Computed values

The reaction Ru(EtCp)* + H2 → RuH* + EtCpH on amorphous WO3 with 4.1 OH per nm² (a model of tungsten's native oxide), carrying the product of O-H* + Ru(EtCp)(NC4H4) → O-Ru(EtCp)* + pyrrole (1.46 nm² cell) was studied in r2SCAN+rVV10 (remark: not checked against measurements; one patch of a glass that a learned potential made; the reference surface relaxed to a lower form), where its reaction energy from the separated reactants to the adsorbed products equals 0.31 eV and its overall energy change from isolated reactants to isolated products (with annealing of the surface) equals 2.90 eV.

The reaction Mo(C6H6)2 → Mo(C6H6)* + C6H6* on clean (111) surface of copper (0.88 nm² periodic slab model) was studied in rev-vdW-DF2//r2SCAN+rVV10 (remark: not checked against measurements; a structure isn't fully relaxed), where its reaction energy from the separated reactants to the adsorbed products equals -0.75 eV.